Calculated properties

Formula & Symmetry & Theory & Valence-band spin splitting Δ$_v$ [meV] & Linear spin-splitting coefficient for holes [eV Å] & Spin splitting Δ$_{CB}$ [meV] & Conduction-band spin-splitting constant α [eV Å] \\
\hline
C$_8$H$_{15}$FN$_6$O$_4$S & P$\bar{1}$ & r²SCAN + spin-orbit coupling & 0.00 & 0.00 & 0.00 & 0.00 \\